| crystal | system | method | remark | result |
|---|---|---|---|---|
| a-HfO2 with an OH site density of 6.7 sites/nm² | reaction MoCp2H2 → MoH(C5H5)2* + H* (MoCp2H2 = bis(cyclopentadienyl)dihydridomolybdenum), 1.19 nm² slab cell, gas phase at 10 Pa | transition-state theory on optB88-vdW//r2SCAN+rVV10 | r2SCAN+rVV10 missed its lab check on sticking probabilities; from a constrained structure, not a true saddle; one patch of a glass that a learned potential made; the product can fall back, so it assumes a further step that takes 1 s; with estimated vibrations | log10(r_net / s⁻¹) per site at 150 °C, competing reactions neglected -18.8; log10(r_net / s⁻¹) per site at 250 °C, competing reactions neglected -16.0; log10(r_net / s⁻¹) per site at 350 °C, competing reactions neglected -15.7; log10(r_net / s⁻¹) per site at 450 °C, competing reactions neglected -15.5 |
| clean W(110) surface | reaction C3H7O* + H2O → iPrOH + OH* at a full inhibitor layer of isopropanol (bound by iPrOH → C3H7O* + ½ H2; 4.0 per nm²), 1.48 nm² slab cell, gas phase at 10 Pa | transition-state theory on r2SCAN+rVV10 | this method missed its lab check on layers' densities and losses; includes a rearrangement of the surface; the loss may only thin the layer; the top comes before the co-reactant splits | log10(r_net / s⁻¹) per site at 150 °C, competing reactions neglected -1.9; log10(r_net / s⁻¹) per site at 250 °C, competing reactions neglected -0.3; log10(r_net / s⁻¹) per site at 350 °C, competing reactions neglected 0.7; log10(r_net / s⁻¹) per site at 450 °C, competing reactions neglected 1.3 |
| bare Cu(111) | reaction Ru(tmm)(CO)3 → Ru(CO)3* + tmm* (Ru(tmm)(CO)3 = tricarbonyl(trimethylenemethane)ruthenium) at a full inhibitor layer of butyltrihydroxysilane (bound by Si(nBu)(OH)3 → SiC4H11O3* + ½ H2; 5.4 per nm²), less one molecule per cell,, 1.48 nm² cell, gas at 10 Pa | transition-state theory on optB88-vdW//r2SCAN+rVV10 | not checked against measurements; a lower path may exist; a surface atom is drawn up, over an unknown barrier; from a constrained structure, not a true saddle; its electronic state is in doubt; the final products' energy is unknown; the inhibitors move aside, over an unknown barrier; the reference layer relaxed to a lower form; with estimated vibrations | log10(r_net / s⁻¹) per site at 150 °C, competing reactions neglected -40.2; log10(r_net / s⁻¹) per site at 250 °C, competing reactions neglected -32.6; log10(r_net / s⁻¹) per site at 350 °C, competing reactions neglected -27.4 |
| pristine TiN(100) | reaction Ru(acac)2(CO)2 → C12H13O6Ru* + H* (by C-H scission, with the H going to the surface's N; Ru(acac)2(CO)2 = bis(acetylacetonato)dicarbonylruthenium) at a full inhibitor layer of butanethiol (bound by BuSH → C4H9S* + ½ H2; 5.6 per nm²), 1.78 nm² slab cell, gas phase at 10 Pa | transition-state theory on rev-vdW-DF2//r2SCAN+rVV10 | not checked against measurements; from a constrained structure, not a true saddle; the final products' energy is unknown; the inhibitors move aside, over an unknown barrier; the reference layer relaxed to a lower form; with estimated vibrations | log10(r_net / s⁻¹) per site at 150 °C, competing reactions neglected -65.3; log10(r_net / s⁻¹) per site at 250 °C, competing reactions neglected -53.8; log10(r_net / s⁻¹) per site at 350 °C, competing reactions neglected -46.0 |
| a-SiO2 with an OH site density of 4.1 sites/nm² | reaction O-H* + AlHMe2 → O-AlHMe* + CH4 (AlHMe2 = hydridodimethylaluminium), 1.45 nm² slab cell, gas phase at 10 Pa | transition-state theory on HSE06-D3(BJ)//r2SCAN+rVV10 | r2SCAN+rVV10 missed its lab check on sticking probabilities; one patch of a glass that a learned potential made; the slab has a lower form | log10(r_net / s⁻¹) per site at 150 °C, competing reactions neglected 4.5; log10(r_net / s⁻¹) per site at 250 °C, competing reactions neglected 4.5; log10(r_net / s⁻¹) per site at 350 °C, competing reactions neglected 4.4; log10(r_net / s⁻¹) per site at 450 °C, competing reactions neglected 4.4 |
| clean Ru(0001) surface | reaction C6H9* + H2 → BuCCH + H* at a full inhibitor layer of 1-hexyne (bound by BuCCH → C6H9* + ½ H2; 6.3 per nm²), 1.57 nm² slab cell, gas phase at 10 Pa | transition-state theory on optB88-vdW//r2SCAN+rVV10 | r2SCAN+rVV10 missed its lab check on layers' densities and losses; a higher saddle may lie on the way; a lower path may exist; the loss may only thin the layer | log10(r_net / s⁻¹) per site at 150 °C, competing reactions neglected -13.8; log10(r_net / s⁻¹) per site at 250 °C, competing reactions neglected -10.6; log10(r_net / s⁻¹) per site at 350 °C, competing reactions neglected -8.4; log10(r_net / s⁻¹) per site at 450 °C, competing reactions neglected -6.8 |